{"compound": "Ga2ScN3", "space_group": "Cmc21", "system": "(110) surface, slab thickness = 9.7 Å", "method": "HSE06", "average nearest-neighbor distance [Å]": 1.915, "slab thickness between the outermost nuclei [Å]": 8.640, "smallest interatomic separation [Å]": 1.824}
{"compound": "Ag5Pd4", "space_group": "C2/m", "method": "r2SCAN", "DOS near E_F (about ±0.4 eV) [states/eV per atom]": 0.386}
{"compound": "SnRhCuSe4", "space_group": "Imma", "method": "TPSSh", "theoretical largest energy gap near the Fermi level [eV]": 0.747, "theoretical E_LUMO − E_HOMO [eV]": 0.747}
{"compound": "AlTl2NaF6", "space_group": "Fm-3m", "system": "Hg_{Tl}, sublattice concentration 1/8", "method": "MS-B86bl", "remark": "doubtful: it includes the strain energy of another functional's geometry", "energy of substitution [eV]": 2.48}